First-principles data

r2SCAN run on SrTcO3 [Pnma] finished: root mean square displacement (RMSD) of Sr along the crystallographic a axis at 298 K = 0.085 Å, rms displacement of Sr along the b axis at 298 K = 0.082 Å, r.m.s. amplitude of thermal vibration of Sr along the c-axis at T = 298 K = 0.081 Å, root mean square displacement (RMSD) of Tc along the crystallographic a axis at 298 K = 0.050 Å, rms displacement of Tc along the b axis at 298 K = 0.051 Å, r.m.s. amplitude of thermal vibration of Tc along the c-axis at T = 298 K = 0.051 Å